DFT results

Task: estimate the one-shot HSE06 on r²SCAN+rVV10 orbitals and geometries result for a free-standing Hf0.5Zr0.5O2 slab (parent phase: monoclinic P21/c, orientation: (-111), cation layers: 6) (Zn-doped on Hf sites, 1 Zn and 1 O vacancy per 44 Å² cell, Hf and Zr alternating by plane, bare, dopants in the second cation layer) (remark: the same calculation in r2SCAN+rVV10 missed its lab check).
Answer: segregation energy from the film center, negative if favorable -0.343 eV per Zn